DFT results

| Compound | Symmetry | Case | Theory | Result |
|---|---|---|---|---|
| CaCO3(10-10) surface | P321 | top layer O, then CaCO, from the bulk band edges | HSE06 | CBM depth below vacuum 1.23 eV |
| antiperovskite Na3OCl(100) surface | - | top layer Na2O, then NaCl, from the bulk band edges | r²SCAN | VBM depth below vacuum 4.41 eV |